formula; space group; case; functional; remark; result
trigonal CuPt₃Pd₂; P3̄m1; -; r²SCAN; -; "44 component of the elastic stiffness tensor in Voigt notation 44.5 GPa; 14 component of the elastic stiffness tensor in Voigt notation -13.2 GPa"
trigonal Al₂MgO₄; P3m1; -; r²SCAN; -; "Raman scattering efficiency S of the strongest mode 7.1 ×10⁻⁹ per cm per sr; spectrally integrated Raman efficiency (all bands) 20 ×10⁻⁹ per cm per sr"
triclinic PaNiHgSe₃; P1̄; -; r2SCAN+rVV10; -; "electric field gradient V_zz at Hg 2.38 ×10²¹ V/m²; asymmetry parameter η of the Hg EFG tensor 0.69; magnitude of the Hg quadrupole coupling constant 22.3 MHz; highest nuclear quadrupole resonance frequency of mercury 12.0 MHz"
trigonal Hg₂NaCs₃Cl₈; P3̄m1; -; r2SCAN+rVV10; -; "electric field gradient V_zz at Hg -20.2 ×10²¹ V/m²; asymmetry parameter η of the Hg EFG tensor 0.00"
BiFeₓAl₁₋ₓO₃ (x = 0.375); R3c; random mixed crystal; r2SCAN+U; -; net spin magnetization 0.00 Bohr magnetons per atom
rhombohedral CaSb₂Te₄; R3̄m; electrons in the conduction band; HSE06 + SOC; -; (S²σ/τ)_max at T = 900 K subject to abs(S) ≥ 100 μV/K 18 ×10¹⁰ W/(m K² s)
bixbyite In₂O₃; Ia3̄; silicon interstitial (Siᵢ), in the growth that favours it most; r2SCAN with HSE06 band edges; further charges may be stable; formation energy (E_F = E_g/2) -1.42 eV
SrZnSi2; Cmcm; -; r²SCAN; -; 44 component of the elastic stiffness tensor in Voigt notation 58.1 GPa
monoclinic IrLa₂O₆; P2₁/c; -; r²SCAN; -; "magnitude of the Ir quadrupole coupling constant 136 MHz; highest nuclear quadrupole resonance frequency of iridium 76.7 MHz"
orthorhombic MnLaBaSe₄; Cmcm; -; r2SCAN + SOC; -; "MAE/V 0.035 MJ/m³; E_MCA 0.041 meV per magnetic atom"
hexagonal BaNaP; P6̄2m; -; r2SCAN + SOC; -; 600 K thermoelectric power (TEP) without doping -151 uV/K
BaIr2PdGa4; R-3m; 193Ir Mössbauer spectrum; r²SCAN; -; "nuclear quadrupole splitting of Ir 0.31 mm/s; electric field gradient V_zz at Ir 2.02 ×10²¹ V/m²; asymmetry parameter η of the Ir EFG tensor 0.00"